Calculated properties

PdRuNi2Ge2Si2 (space group No. 6), 2:2 superlattice by PBE → mean Ru–neighbor distance (5 nearest neighbors) 2.465 angstrom, mean Pd–neighbor distance (5 nearest neighbors) 2.534 angstrom